Computed values

crystal & system & method & remark & result \\
\hline
thermal ALD of CoAl on Al/Co-terminated CoAl(110) from Co(acac)2, then Al(CH3CH(CH2)CH3)3 & doses: 10 Pa for 2 s then 100 Pa for 10 s, with 5 s purges, acac: acetylacetonate & a mean-field microkinetic model on rev-vdW-DF2 (worse than guessing on published processes) & this model missed its lab check; the model has no sink for the precursor's carbon, so any that stays limits growth; no growth of CoAl, with solid Al2O3 favoured; that may be false, as this functional puts deposition too far uphill & net Al gain per ALD cycle at a substrate temperature of 200 °C 0.00 atoms/nm²; net Co gain per ALD cycle at a substrate temperature of 200 °C 0.00 atoms/nm²; net Al gain per ALD cycle at a substrate temperature of 300 °C 0.00 atoms/nm²; net Co gain per ALD cycle at a substrate temperature of 300 °C 0.00 atoms/nm² \\
thermal ALD of RuAl on Al-terminated RuAl(100) from Ru(dmbd)(CO)3, then Al(CH3)3 & doses: 10 Pa for 2 s then 100 Pa for 10 s, with 5 s purges, dmbd: 2,3-dimethylbutadiene & a mean-field microkinetic model on r2SCAN+rVV10//rev-vdW-DF2 (worse than guessing on published processes) & this model missed its lab check; growth from the precursor alone may be false; the model has no sink for the precursor's carbon, so any that stays limits growth; the cycles deposit an excess of the co-reactant's metal, with solid C favoured; the co-reactant alone keeps depositing its own metal & net Al gain per ALD cycle at a substrate temperature of 400 °C 67 atoms/nm²; net Ru gain per ALD cycle at a substrate temperature of 400 °C 0.00 atoms/nm² \\